Simulation summary

Compound, Symmetry, System, Functional, Lowest zone-centre optic mode frequency (negative when imaginary) [cm-1]
hexagonal FeTe, P63/mmc, -, DFT (PBEsol), 120.6
Li4Au2SiSn, R3m, -, MACE-MPA-0 (machine-learned potential), 47.51
PtTe₂, "P3̄m1, #164", (101̄0) in-plane biaxial strain of -0.5%, DFT (PBE), 100.6
ordered Ge₁.₅Si₁.₅N₄, "R3, #146", -, PET-OMat-S (machine-learned potential), 168.9
β-InSe, -, 1.5 GPa, MACE-MPA-0+D3(BJ) (machine-learned potential), 20.35
Ga₆Al₂SbAs₇, "P3m1, #156", -, MACE-MPA-0 (machine-learned potential), 26.44
Ti₂NbCN₂, "Amm2, #38", -, PET-OMAD-S (machine-learned potential), 133.0
Y₂Si₃As₄O₃, "P4̄2₁m, #113", -, SevenNet-0 (machine-learned potential), 51.21
PtCu3Al6, Pm, -, PET-MAD-S 1.6 (machine-learned potential), 105.7
Na₂CdGe, "F4̄3m, #216", -, r2SCAN+SOC, 110.1
NiAs-type AuSn, -, -, PET-OMAD-S (machine-learned potential), 48.74
Ba₂Ge₂O₅S, "Pmm2, #25", -, MACE-MPA-0 (machine-learned potential), -232.7
D022 TiAl3, I4/mmm, -1.6% uniaxial strain along [110], PET-OMat-S (machine-learned potential), 202.7
Ba₃CdF₈, "Pm, #6", -, SevenNet-l3i5 (machine-learned potential), -45.08
TlLuTe₂, "R3̄m, #166", at the lattice parameters of TlSbTe₂, DFT (PBEsol), 48.49
AgCuPdAl, "F4̄3m, #216", -, PET-MAD-S 1.6 (machine-learned potential), 133.3